compound & symmetry & system & functional & remark & result \\
\hline
a single Hf adatom at an A step (with a square microfacet) of Pt(111) & - & - & transition-state theory on RPBE with PBEsol's prefactor & the same calculation in r2SCAN+rVV10 missed its lab check on barriers; the adatom is metastable, as it's lower once it enters or rearranges the surface & rate per path of hopping on the terrace (25 °C) 1.1e+10 s⁻¹; rate per path of hopping on the terrace (100 °C) 3.1e+10 s⁻¹; rate per path of hopping on the terrace (250 °C) 1.1e+11 s⁻¹ \\
CH₂CC adsorbed on Al-terminated D023-ZrAl₃(110) & - & - & rev-vdW-DF2 & - & net Bader charge on the adsorbate -2.35 e; work function change on adsorption (one adsorbate per 1.47 nm²) -0.04 eV; highest harmonic wavenumber of the adsorbate 3041 cm-1 \\
Ru & P63/mmc & ordered alloy with In on 1 of 16 Ru sites, neutral Ru15In cell of symmetry P-6m2, in tension along [0001], other stresses relaxed & r2SCAN & not checked against measurements; run without spin, though a magnetic state lies lower at the highest stress; earlier instabilities weren't tested; the pure host has one before its peak & ideal tensile strength (first peak of the true stress) 29.9 GPa; engineering tensile strain at the peak stress 12.5 %; change in the ideal tensile strength from the pure host's -34.1 % \\
unmodified iridium (111) & - & ordered monolayer of the thiol C11H24S (R-SH → RS* + ½ H2, R = undecyl), 5.24 molecules per nm², 1 per cell & BEEF-vdW on rev-vdW-DF2 geometries & not checked against measurements & work function of the uncoated surface 5.72 eV \\